First-principles data

orthorhombic NbPdSi(110) surface (space group Pnma, orthorhombic), 6.5 Å thin film by PET-OMAD-S (machine-learned potential) → surface energy 2.4 J/m²
tetragonal Sc8Si (space group I4/mmm, tetragonal) by r²SCAN → heat of formation -0.1 eV/atom
rhombohedral BGa4P4Sb(11-20) surface (space group R3m, rhombohedral), 3.8 Å thin film by HSE → computed energy gap 2.0 eV
hexagonal CMn2Zn (space group P6_3/mmc, hexagonal), N incorporated on the C sublattice, N doping level: 25% by PBEsol+DMFT → maximum dynamically screened moment of a d shell in the paramagnetic state 2.132 μ_B, largest instantaneous d-electron local moment 2.753 μ_B